Compound  Space group  System  Functional  Remark  Ionization potential [eV]
CsMnBr3  P63/mmc, #194  (10-10)-oriented surface, 6.5 Å film  r²SCAN  not the ground state  5.05
CsBi2F7  Cmmm, #65  (100)-oriented surface, 14.5 Å film  r²SCAN  -  6.88